Compound; Space group; Method; Remark; Result
orthorhombic GeSi2; Imma, #74; DFT (PBEsol); without LO-TO splitting; highest zone-center phonon 495 cm⁻¹
monoclinic AlGa11; Cm, #8; DFT (PBEsol); -; "density of states within about 0.4 eV of the Fermi level 0.270 states/eV per atom; highest zone-centre vibration of the computed cell 359.5 cm⁻¹"